According to HSE06, F6 K1 Mo1 Sr1 in P-31c has a theoretical least direct gap of 4.33 eV.